Simulation summary

r²SCAN predicts that GeSb2 (No. 62) has a density of 5.81 g/cm³, an energy above competing phases of 70 meV/atom, a cohesive energy of 2.92 eV/atom and a states at Fermi level of 0.10 per eV per atom.
r²SCAN predicts that Ta2W intermetallic (No. 139) has a density of 17.53 g/cm³, a cohesive energy of 8.04 eV/atom and a states at Fermi level of 0.89 per eV per atom.
r²SCAN gives CsPt4P2 (cesium platinum phosphide) (No. 65) a density of 11.14 g/cm³, an energy above competing phases of 1 meV/atom, a cohesive energy of 4.87 eV/atom and a states at Fermi level of 0.27 per eV per atom.
Experimentally, TaS2 (hexagonal, P63/mmc) has a density of 6.86 g/cm³. Experimentally, TaS2 (phase not stated) has a cohesive energy of 5.87 eV per atom. r2SCAN+rVV10 predicts that 6R-TaS2 (R3m) (no spin) has a density of 7.02 g/cm³, a cohesive energy of 6.03 eV/atom and a states at Fermi level of 0.536 per eV per atom.
r²SCAN predicts that delafossite YCuO2 (R-3m) has a density of 5.00 g/cm³, an energy above competing phases of 21 meV/atom and a cohesive energy of 6.02 eV/atom.
r²SCAN predicts that PdAsTe (No. 198) has a density of 7.94 g/cm³, an energy above competing phases of 33 meV/atom, a cohesive energy of 3.39 eV/atom and a states at Fermi level of 0.50 per eV per atom.
Experiment gives Yb (Fm-3m) a density of 6.97 g/cm³ (fcc, 293 K, X-ray diffraction) and a cohesive energy of 152 kJ/mol, or 1.58 eV per atom (enthalpy of atomization). r²SCAN gives ytterbium (Yb) (No. 225) a density of 8.18 g/cm³, a cohesive energy of 2.02 eV/atom and a states at Fermi level of 0.754 per eV per atom.
r2SCAN+rVV10 predicts that NiHfS2Br2 (No. 166) has a density of 5.53 g/cm³, an energy above competing phases of 28 meV/atom and a cohesive energy of 4.70 eV/atom.